Simulation summary

At the DD-RSH-CAM level, a B-for-As substitution in ordered AlSb0.5As0.5 [No. 115] (alloy with an ordered atomic arrangement) shows a nearest-neighbor B-Al distance (charge state 0) of 2.09 Å, a distance of the B atom from the lattice site, charge 0 of 0.02 Å, a nearest-neighbor B-Al distance (charge state -1) of 2.10 Å, a distance of the B atom from the lattice site, charge -1 of 0.01 Å, a nearest-neighbor B-Al distance (charge state -2) of 2.10 Å and a distance of the B atom from the lattice site, charge -2 of 0.01 Å.